First-principles data

When trigonal PbSi2GeSn2 (P3m1, No. 156) is calculated with r2SCAN+D3(BJ) (remark: doubtful: it includes the strain energy of another functional's geometry), the E_f is 0.2 eV per atom.
We ran DFT-PBEsol on Cs2AgInCl6 double perovskite and found that its E_f is -1.4 eV per atom.
We ran DFT (LDA) on V3BiSb (R-3m) and found that its E_f is 0.0 eV per atom.
When HfTi3 (P63/mmc) is calculated with DFT (r2SCAN), the E_f is 0.0 eV per atom.